Calculated properties

Interstitial H in ZrO2 (P42/nmc) was studied in HSE06, where its distance from the H atom to its nearest neighbour, O (charge +1) equals 1.00 Å and its distance from the H atom to its nearest neighbour, Zr (charge -1) equals 2.06 Å.
Pt$_5$CdAs (No. 123) (relaxed using the r2SCAN functional) was studied in HSE06 + Boltzmann transport with a constant mean free path (remark: the same calculation in r2SCAN missed its lab check), where its apparent carrier density from the size of the mean Hall coefficient at 295 K equals 1.32 ×10²² cm⁻³ and its Hall mobility at 295 K per nm of mean free path equals 2.90 cm²/(V s).
Within HSE06-D3(BJ)//r2SCAN+rVV10, a neutral As atom on Si's site in H-covered Si(001)-2×1 (2.36 nm² cell) (remark: r2SCAN+rVV10 missed its lab check; its electronic state is in doubt) is found to have a segregation energy from the ninth atomic layer to the top atomic layer (negative if favourable) of 0.34 eV, a segregation energy from the ninth atomic layer to the second atomic layer (negative if favourable) of 0.00 eV, a segregation energy from the ninth atomic layer to the third atomic layer (between the dimer rows) (negative if favourable) of 0.14 eV, a segregation energy from the ninth atomic layer to the third atomic layer (under a dimer row) (negative if favourable) of -0.07 eV, a segregation energy from the ninth atomic layer to the fourth atomic layer (between the dimer rows) (negative if favourable) of 0.09 eV and a segregation energy from the ninth atomic layer to the fourth atomic layer (under a dimer row) (negative if favourable) of 0.00 eV.
A Zn atom (bonded to 4 O; 2.42 Å from the defect) at interstitial H (charge -1; as a hydroxyl; nearest metals Zn at 2.4 Å, Zn at 2.4 Å, Zn at 2.5 Å, In at 2.8 Å and In at 2.9 Å) in amorphous In-Ga-Zn oxide (In:Ga:Zn = 3:1:2) was studied in r²SCAN (remark: not checked against measurements; a learned potential made the glass; metals trap two of the electrons, and in HSE06 such forms are almost never as stable as charge +1; without the cell's charged background, about 0.2 eV higher per unit of positive charge; with the core hole its sign may differ), where its initial-state Zn 1s binding-energy shift (relative to its element's mean in the defect-free film) equals -0.24 eV and its initial-state Zn 1s binding-energy shift (relative to the same atom without the defect) equals -0.15 eV.
Within LAK ΔSCF on r2SCAN geometries, an In atom (with a share of the trapped electrons; neighbours O at 2.16, 2.17, 2.23 and 2.27 Å; nearest metal Ga at 2.75 Å; 1.75 Å from the defect) at an O vacancy (charge 0; the missing O was bonded to 2 In, 1 Ga and 1 Zn; nearest metals Ga at 1.6 Å, In at 1.7 Å, Zn at 2.1 Å, In at 2.5 Å and In at 3.5 Å) in amorphous oxide with a metal composition of In:Ga:Zn = 2:3:1 (remark: not checked against measurements; a learned potential made the glass) is found to have a core-level In 3d binding-energy shift (relative to its element's mean in the defect-free film) of -0.14 eV.
the Rh + Rh system (two neutral atoms in free space) (vs. E$_{cm}$, classical scattering on the repulsive part of V(r), lowest state found) was studied in scalar-relativistic MP2 (remark: not checked against measurements; less sure, as one determinant describes the pair poorly; far from CCSD(T), as second order isn't enough), where its momentum-transfer cross section (at 1000 eV) equals 1.81 Å² and its momentum-transfer cross section (at 3000 eV) equals 0.994 Å².
Y incorporated on the Zr sublattice in zirconium(IV) silicate (No. 141) was studied in DD-RSH-CAM (remark: a lower state may be missing; the carriers may be the host's own; a charge may not be stable; a further charge may be stable; this method missed its lab check), where its highest stable charge equals 1 e.
Within r2SCAN+rVV10, the reaction SiH3CH3(g) → SiH2CH3* + H* (dissociative adsorption) at two neighbouring rebonded atoms at a step's foot (bare Si and bare Si) on clean vicinal Si(001)-2×1 with rebonded SB steps (lateral cell area of 4.73 nm²) (remark: not checked against measurements; other bonds change too; the steps were kept buckled, though a level form with spins is lower in some methods) is found to have an adsorption energy before reaction (negative if bound) of -0.69 eV.
Within RPBE//rev-vdW-DF2, the reaction CHCCH* → CHC* + CH* on Ni/Si-terminated NiSi(111) (remark: the barrier may be too low, as DFT didn't follow the whole path) is found to have an activation barrier from the adsorbed reactant of 2.02 eV.
V_NiV_Si in dinickel silicide (No. 62) was studied in r2SCAN + transition-state theory with r2SCAN vibrations (remark: this method missed its lab check on diffusion in compounds; a lower path may exist), where its log10 of the defect's own diffusion coefficient in cm²/s at 300 °C (along a) equals -11.7.
Within HSE06, an O vacancy in the interfacial region of orthorhombic Hf$_{0.5}$Zr$_{0.5}$O$_2$(100) on amorphous SiO$_2$ (3.0 Å deep in the a-SiO$_2$ layer measured from interface 1, bonded to 2 Si) (remark: one site in one model) is found to have a net spin moment (charge state 0) of 0.00 μB and a shortest distance across the vacancy, Si-Si (charge state 0) of 2.39 Å.
C$_8$H$_6$O$_4$(aq) ⇌ H⁺(aq) + C$_8$H$_5$O$_4$⁻(aq) (ligand, in any protonation state: phthalate) was studied in r2SCAN-D4/SMD//B3LYP-D4 with 12 explicit outer waters (remark: the method's mean absolute error on like measurements is 2.0 log units), where its pKa at 25 °C equals 1.0.
Within LAK + Boltzmann transport with a constant mean free path, AlB2-type yttrium diboride (relaxed using the r2SCAN functional) (remark: not checked against measurements) is found to have a transverse orbital magnetoresistance Δρ/ρ (averaged over three axes, with field times mean free path at 100 T nm) of 0.32 %, a transverse orbital magnetoresistance Δρ/ρ (averaged over three axes, with field times mean free path at 1000 T nm) of 18 %, a longitudinal orbital magnetoresistance Δρ/ρ (averaged over three axes, with field times mean free path at 100 T nm) of 0.094 % and a longitudinal orbital magnetoresistance Δρ/ρ (averaged over three axes, with field times mean free path at 1000 T nm) of 6.3 %.
Within HSE06, Co incorporated on the Al sublattice in zinc-blende aluminium arsenide (No. 216) (lowest-energy configuration for each charge state) (remark: not checked against measurements) is found to have a change in formation energy at a hydrostatic volume change of -1.5% (charge -1, Fermi level at the valence band top) of -2 meV, a change in formation energy at a hydrostatic volume change of +1.5% (charge -1, Fermi level at the valence band top) of 0 meV, a change in formation energy at -2% biaxial strain in the (001) plane in the most favourable orientation (charge -1, Fermi level at the valence band top) of -85 meV, a change in formation energy at +2% biaxial strain in the (001) plane in the most favourable orientation (charge -1, Fermi level at the valence band top) of -132 meV, a change in formation energy at -1% strain under uniaxial stress along [110] in the most favourable orientation (charge -1, Fermi level at the valence band top) of -63 meV and a change in formation energy at +1% strain under uniaxial stress along [110] in the most favourable orientation (charge -1, Fermi level at the valence band top) of -32 meV.
Vanadium on a lattice site in copper (No. 225) was studied in r2SCAN + defect scattering theory (remark: the functionals differ widely), where its residual resistivity in the dilute limit equals 9.49 μΩ cm per at.%.
An O atom (bonded to 2 Ga and 2 Zn; 3.04 Å from the defect) at interstitial H (charge +1; as a hydroxyl; nearest metals Zn at 2.5 Å, Zn at 2.6 Å, In at 2.7 Å, Zn at 2.9 Å and Zn at 3.0 Å) in non-crystalline InGaZnO$_4$ formed by cooling at 3 kelvin per picosecond was studied in r²SCAN (remark: not checked against measurements; a learned potential made the glass; without the cell's charged background, about 0.2 eV higher per unit of positive charge; with the core hole its sign may differ), where its initial-state O 1s binding-energy shift (relative to its element's mean in the defect-free film) equals 0.11 eV and its initial-state O 1s binding-energy shift (relative to the same atom without the defect) equals 0.07 eV.
Within transition-state theory on optB88-vdW//r2SCAN+rVV10, tetrakis(dimethylamido)hafnium adsorbed on a full inhibitor layer of chlorotrimethylsilane (bound by SiMe3Cl → SiC3H8Cl* + ½ H2; 1.9 per nm²), less one molecule per cell, on bare Ru(0001) surface (1.57 nm² surface unit cell, gas-phase pressure of 10 Pa) (remark: not checked against measurements; the inhibitors move aside, over an unknown barrier; the reference layer relaxed to a lower form; with estimated vibrations) is found to have a log10 of the equilibrium fractional coverage by the intact molecule, ignoring reactions (250 °C) of -2.2.
Within ωB97X-D3(BJ), gaseous RuO⁻ (quartet, anion of: ruthenium monoxide) is found to have a Ru-O distance of 1.705 Å.
Within r2SCAN on r2SCAN+rVV10 geometries, a surface Al atom (bonded to 3 N, and to C of the adsorbate; 1.7 Å below the adsorbate-free surface's top heavy atom) beside reacted AlMe2Cl (split into C2H6Al (on Al and F) and Cl (on Al)) on (0001)-oriented AlN with three-quarters of a monolayer of fluorine atoms, referenced to the topmost aluminum layer (1.00 nm⁻² coverage) (remark: the slab has an unscreened polarization field; other products may be lower) is found to have a Bader charge of Al (ground state) of 2.38 e and a Bader charge of Al (with the core hole, counting its charge) of 2.57 e.
Within scalar-relativistic Hartree-Fock, a two-atom system of uncharged Cr and Pt in free space (lowest state identified, atoms colliding head-on, vs. initial relative kinetic energy) (remark: not checked against measurements; lacks spin-orbit coupling, which matters here) is found to have a distance of closest approach (at 3 eV) of 1.893 Å, a distance of closest approach (at 10 eV) of 1.623 Å, a distance of closest approach (at 30 eV) of 1.357 Å and a distance of closest approach (at 100 eV) of 1.084 Å.
The etch step *IrF3 + *F → IrF4(g) (the Ir is an adatom, and takes F from the terrace) on Ir(111) with 8.8 F per nm² on its terrace (1.02 nm² cell) was studied in rev-vdW-DF2//r2SCAN+rVV10 (remark: not checked against measurements; the open-shell product is less sure), where its reaction energy (to the separated products) equals 2.82 eV, its desorption energy of the gaseous product equals 2.22 eV and its desorption energy of the gaseous product (from its lowest adsorbed form found) equals 2.28 eV.
the elementary step MoOF$_4$* + H* → MoOF$_3$* + HF* on Mo(110) was studied in rev-vdW-DF2 (remark: this method puts whole depositions too far uphill), where its reaction energy (each species adsorbed separately) equals 1.09 eV.
Within LDA, wurtzite AlN co-doped with Ca (16.7% of cation sites) and Ti (16.7% of cation sites) ((0001) film, ε$_{xx}$ = ε$_{yy}$ = +3%, single SQS cell (Al$_{32}$Ca$_8$Ti$_8$N$_{48}$)) (remark: not checked against measurements) is found to have a lattice constant a of 3.326 Å and a lattice constant c of 4.866 Å.
Slip along [100] on the (001) plane of nickel disilicide (No. 225) (slip between atomic layers 1.39 Å apart, 2% in-plane biaxial compression) was studied in r²SCAN (remark: not checked against measurements), where its unstable stacking fault energy (relaxed only along the normal) equals 1770 mJ/m², its fraction of the slip at the energy's maximum (relaxed only along the normal) equals 0.42 and its greatest restoring stress (relaxed only along the normal) equals 16.99 GPa.
La on Hf's site next to a vacancy of O in monoclinic HfO2 (P21/c) (charge +1, on the O site with 3 Hf at 2.04 to 2.14 Å) was studied in r²SCAN (remark: such values missed their lab check), where its initial-state O 1s binding-energy shift from the perfect crystal (one atom 2.3 Å from the defect's centre) equals 0.11 eV, its initial-state O 1s binding-energy shift from the perfect crystal (one atom 2.5 Å from the defect's centre, the lower in value of 2 sorts there) equals -0.18 eV, its initial-state O 1s binding-energy shift from the perfect crystal (one atom 2.5 Å from the defect's centre, the higher in value of 2 sorts there) equals 0.67 eV, its initial-state O 1s binding-energy shift from the perfect crystal (mean over 2 atoms 2.6 Å from the defect's centre) equals 0.00 eV, its initial-state O 1s binding-energy shift from the perfect crystal (one atom 3.0 Å from the defect's centre, the 3rd highest in value of 3 sorts there) equals 0.31 eV and its initial-state O 1s binding-energy shift from the perfect crystal (one atom 3.0 Å from the defect's centre, the 2nd highest in value of 3 sorts there) equals 0.51 eV.
interstitial O in non-crystalline Ga-Zn oxide of metal ratio Ga:Zn = 1:2 (at a site where it rests at charge 0 as a peroxide ion, with O bonded to Zn at 1.97 Å, Zn at 2.04 Å, Zn at 2.20 Å, and O bonded to Zn at 2.01 Å, Ga at 2.20 Å, Zn at 2.50 Å) was studied in HSE06 (relaxed in HSE06) (remark: a learned potential made the glass; not checked against measurements, and a related check on crystals missed; the RPA puts such levels lower in energy; one site in one model; includes a lasting rearrangement of the glass), where its transition level below conduction band (0/-2) equals 0.93 eV.
gaseous GaMe2(OMe2) (name: (dimethyl ether)dimethylgallium) was studied in ωB97M-V//ωB97X-D3(BJ) (remark: not checked against measurements), where its adiabatic ionization energy equals 4.83 eV.
Within optB88-vdW//rev-vdW-DF2, titanium diphosphide (No. 62) (remark: not checked against measurements) is found to have a harmonic enthalpy of formation at 298 K (from solid Ti and black phosphorus) of -0.827 eV/atom.
Within r2SCAN on HSE06 geometries, Zn on In's site in bixbyite In2O3 (Ia-3) (charge +1, spin 1, on the In site with 6 O at a mean 2.19 Å, about C2 symmetry, nucleus: In with 6 O at 2.13 to 2.29 Å, 4.79 Å from the atom with the most spin, mean of 2 alike) (remark: a lower, rearranged state exists; the sign means little, as η is near 1) is found to have a quadrupole coupling eQVzz/h of ¹¹⁵In of -92.6 MHz.
S at a vacancy trap on the Ti sublattice of titanium(III) nitride (No. 225) (S coordinated by 2 N, vacancy formation energy included, S from H$_2$S releasing H$_2$, removed Ti referenced to elemental Ti) was studied in PBEsol on rescaled r2SCAN geometries (remark: not checked against measurements), where its solution energy (without zero-point energy) equals 8.51 eV and its solution energy (with zero-point energy from r2SCAN) equals 8.44 eV.
Within HISS, Hf_Ga defect near the interface between amorphous Al$_2$O$_3$ and the amorphous InGa$_3$Zn$_2$O$_8$ beneath it (in the amorphous InGa$_3$Zn$_2$O$_8$, 2.2 Å away from interface 1) (remark: one site in one model; shallow levels aren't counted) is found to have a stable charge across the gap of amorphous InGa3Zn2O8 of 1 e.
Within RPBE on rescaled r2SCAN geometries, a free-standing 1.28 nm thick (0001) film of WC (P-6m2) (9 atomic layers, both faces W-terminated) (remark: this method missed its lab check on elements' work functions) is found to have a work function of 4.84 eV.